First-principles data

CdCoAs in No. 129, (100) surface, 4.0 Å slab; PBEsol; average nearest-neighbor distance: 2.408 Å; film thickness (nucleus to nucleus): 2.616 Å; minimum atomic pair distance r_min: 2.313 Å
NbTaCN in No. 160, (11-20) surface, 9.4 Å slab; PBEsol; average nearest-neighbor distance: 2.100 Å; film thickness (nucleus to nucleus): 7.787 Å; minimum atomic pair distance r_min: 2.030 Å
ordered Ga0.25Al0.75N in No. 8, (010) surface, 4.7 Å slab; PBE; average nearest-neighbor distance: 1.841 Å; film thickness (nucleus to nucleus): 3.242 Å; minimum atomic pair distance r_min: 1.800 Å
Ti4CN3 in No. 123, (110) surface, 10.6 Å slab; PBEsol; average nearest-neighbor distance: 2.062 Å; film thickness (nucleus to nucleus): 8.652 Å; minimum atomic pair distance r_min: 1.986 Å
Al2NiPt in No. 4, (100) surface, 9.5 Å slab; PBEsol; average nearest-neighbor distance: 2.454 Å; film thickness (nucleus to nucleus): 7.729 Å; minimum atomic pair distance r_min: 2.413 Å
Mn2CaGe2 in No. 139, (100) surface, 3.9 Å slab; PBEsol; average nearest-neighbor distance: 2.517 Å; film thickness (nucleus to nucleus): 2.446 Å; minimum atomic pair distance r_min: 2.387 Å
Mn2FeO6 in Cmce, sheet, 1 layer; PBE+D3(BJ) (remark: not the ground state); average nearest-neighbor distance: 1.905 Å; distance between the outermost atomic planes: 1.931 Å; cell parameter a: 4.942 Å
CuO in P42/mmc, (101) surface, 5.0 Å film; PBEsol; average nearest-neighbor distance: 1.836 Å; film thickness (nucleus to nucleus): 3.501 Å; minimum atomic pair distance r_min: 1.812 Å